Computed values

1. W2Nb3 (space group C2/m, No. 12): r²SCAN density of states within about 0.4 eV of the Fermi level 0.817 states/eV per atom
2. Li2NaTeF (space group P4/mmm, No. 123): LDA shear modulus (Hill average) 28.64 GPa, Young's modulus (Hill average) 70.53 GPa, energy of mixing from Na3TeF and Li3TeF in the Pm-3m structure 43.80 meV/atom, Poisson's ratio (Hill average) 0.231, longitudinal speed of sound in a polycrystal 4.615 km/s, transverse speed of sound in a polycrystal 2.729 km/s